LAK on r2SCAN geometries run on amorphous In-Ga-Zn-O (In:Ga:Zn = 3:2:1), O atom (bonded to 2 In, 1 Ga and 1 Zn; 3.32 Å from the defect) at an O vacancy holding one H (charge -1; as H on metal; the missing O was bonded to 2 In and 2 Ga; nearest metals Ga at 1.6 Å, In at 2.1 Å, Ga at 2.2 Å, In at 2.8 Å and Zn at 3.4 Å) (remark: such values missed their lab check; a learned potential made the glass; it may ionize in a larger cell; metals trap two of the electrons, and in HSE06 such forms are almost never as stable as charge +1) finished: ¹⁷O quadrupole coupling constant (C_Q) = -2.55 MHz
r²SCAN run on amorphous oxide of In and Zn in the atomic ratio 1:2, O atom (bonded to 2 In and 2 Zn; to 2 In and 3 Zn without the defect; 2.87 Å from the defect) at an O vacancy holding two H (charge 0; as two H on metals; the missing O was bonded to 2 In and 2 Zn; nearest metals In at 2.1 Å, Zn at 2.2 Å, Zn at 2.4 Å, In at 2.8 Å and Zn at 3.0 Å) (remark: such values missed their lab check; a learned potential made the glass; includes a lasting rearrangement of the glass) finished: ¹⁷O quadrupole coupling constant (C_Q) = 1.63 MHz, EFG tensor asymmetry = 0.76
HSE06 on r2SCAN geometries run on amorphous In-Ga-Zn-O (In:Ga:Zn = 5:1:6), O atom (bonded to 1 In and 3 Zn; 2.63 Å from the defect) at an O vacancy with one H 2.1 Å away (charge -1; as H on metal; the missing O was bonded to 2 In and 2 Zn; the metals nearest to the vacant site are In at 1.4 Å, Zn at 2.2 Å, Zn at 2.6 Å, Zn at 2.7 Å and In at 2.7 Å) (remark: such values missed their lab check; a learned potential made the glass; the structure isn't a minimum in HSE06; it may ionize in a larger cell; metals trap two of the electrons, and in HSE06 such forms are almost never as stable as charge +1) finished: ¹⁷O quadrupole coupling constant (C_Q) = -1.29 MHz
LAK on r2SCAN geometries run on amorphous In-Ga-Zn-O (In:Ga:Zn = 5:1:3), O atom (bonded to 3 In and 1 Ga; 3.95 Å from the defect) at interstitial H (charge +1; as a hydroxyl; nearest metals In at 2.5 Å, In at 2.6 Å, Zn at 2.6 Å, In at 2.7 Å and Zn at 2.7 Å) (remark: such values missed their lab check; a learned potential made the glass) finished: ¹⁷O quadrupole coupling constant (C_Q) = 1.09 MHz
r²SCAN run on amorphous In-Ga-Zn oxide (In:Ga:Zn = 1:4:1), O atom (bonded to 1 In, 1 Ga and 1 Zn at 1.88 to 2.04 Å), defect-free, quenched sample 8 (remark: such values missed their lab check; a learned potential made the glass) finished: ¹⁷O quadrupole coupling constant (C_Q) = 5.25 MHz, EFG tensor asymmetry = 0.80
HSE06 on r2SCAN geometries run on amorphous Ga-Zn oxide (Ga:Zn = 5:1), O atom (bonded to 1 Ga and 2 Zn at 1.79 to 1.91 Å), defect-free, quenched sample 7 (remark: such values missed their lab check; a learned potential made the glass) finished: ¹⁷O quadrupole coupling constant (C_Q) = 6.29 MHz
HSE06 on r2SCAN geometries run on amorphous oxide of Ga and Zn in the atomic ratio 2:1, O atom (bonded to 2 Ga and 2 Zn; 2.81 Å from the defect) at interstitial H (charge -1; as a hydroxyl; nearest metals Zn at 2.3 Å, Ga at 2.4 Å, Zn at 2.9 Å, Ga at 2.9 Å and Ga at 3.1 Å) (remark: such values missed their lab check; a learned potential made the glass; metals trap two of the electrons; includes a lasting rearrangement of the glass) finished: ¹⁷O quadrupole coupling constant (C_Q) = 2.35 MHz
r²SCAN run on amorphous In-Ga-Zn-O (In:Ga:Zn = 1:2:1), O atom (bonded to 2 Ga and 1 Zn at 1.82 to 1.93 Å) (the higher in coupling of 2 such), quenched sample no. 7, free of defects (remark: such values missed their lab check; a learned potential made the glass) finished: ¹⁷O quadrupole coupling constant (C_Q) = 5.43 MHz, EFG tensor asymmetry = 0.39